HfZrO4 (HZO) [Pc, monoclinic], Si–O complex (Si_Hf–O_i), polar orthorhombic phase, Hf and Zr in alternate (001) planes, charge +1, spin 1/2, about C1 symmetry, nucleus: Hf with 7 O at 2.02 to 2.28 Å, 3.1 Å from the atom with the most spin | DD-PBE0 on HSE06 geometries (remark: this charge is never the stable one) | Voronoi spin population of the atom: 0.009 electrons